Simulation summary

## hydroxylated monoclinic ZrO2(-111) surface (4.5 bridging OH/nm²), surface Zr atom (bonded to 6 O, and to I of the adsorbate; 1.5 Å below the adsorbate-free surface's top heavy atom; one of 2 alike) beside intact adsorbed HfI4, 0.75 nm⁻² coverage
r2SCAN ΔSCF on r2SCAN+rVV10 geometries results
remark: its lab check passed, but had no case like this; its calibration, in a metal, may not carry over; a bond of the surface opens; less sure for a transition metal in a compound
core-level Zr 3d5/2 binding energy (from the vacuum level of the adsorbate-free surface, calibrated to one measured line): 186.18 eV